DFT results

1. triclinic AgCuGa₂SeSTe₂ in P1: HISS bulk modulus K 56 GPa
2. monoclinic ZrWS₄ (zirconium tungsten sulfide) in P2/m: HSE06+D3(BJ) bulk modulus K 57 GPa
3. cubic Hf-Fe-Ir-In compound HfFeIrIn in F4̄3m: HSE06 hybrid DFT bulk modulus K 199 GPa
4. HgGaAlSeTe3 in P1: HSEsol bulk modulus K 34 GPa
5. monoclinic Rb₄SiCN₄ in C2/m: DFT (PBEsol) bulk modulus K 26 GPa
6. orthorhombic InGa₂As₃ (indium gallium arsenide) in Imm2: PET-OMAD-S (machine-learned potential) bulk modulus K 59 GPa
7. orthorhombic LaAuS₂ (lanthanum gold sulfide) in Pnnm: DFT (PBEsol) bulk modulus K 53 GPa
8. tetragonal MgCuP (magnesium copper phosphide) in P4/nmm: DFT (PBEsol) bulk modulus K 100 GPa